Calculated properties

With HSE06, we obtain for orthorhombic Sc$_4$AsP$_2$Te (space group Cmmm, no. 65) (remark: without LO-TO splitting) a maximum zone-center phonon frequency (no LO-TO splitting) of 307 cm⁻¹.